Computed values

compound; space group; method; result
FrKI2; R-3m, rhombohedral; PET-MAD-S 1.6 (machine-learned potential); "Voigt–Reuss–Hill shear modulus 4.61 GPa; E_Hill 11.89 GPa; elastic tensor component C11 13.25 GPa; elastic tensor component C12 5.16 GPa; elastic tensor component C13 8.08 GPa; elastic tensor component C33 18.70 GPa"
BaZnOTe; P63mc, hexagonal; PBEsol+U; effective mass of electrons 0.18 m_e
Ba2SrCaSe4; Cmmm, orthorhombic; DFT (LDA); static relative permittivity 16.4
KLaTi2O6; C2/m, monoclinic; DFT (LDA); atomic volume 16.3 Å3/atom